Computed values

Formula	Space group	Functional	Result
monoclinic B1 Pt4 Si1	C2/m, No. 12	DFT (r2SCAN)	density of states at the Fermi level with spin-orbit coupling 0.13 per eV per atom; E_coh with spin-orbit coupling 5.71 eV/atom
orthorhombic Ge4 Nb3 U2	Pnma, No. 62	DFT (r2SCAN)	density of states at the Fermi level with spin-orbit coupling 0.67 per eV per atom
tetragonal ordered Hf0.5Ti0.5NiCuAl	P-4m2, No. 115	DFT (r2SCAN)	density of states at the Fermi level with spin-orbit coupling 0.45 per eV per atom; E_coh with spin-orbit coupling 4.85 eV/atom
orthorhombic Au8 Cu3 Zn2	Cmmm, No. 65	DFT (r2SCAN)	density of states at the Fermi level with spin-orbit coupling 0.25 per eV per atom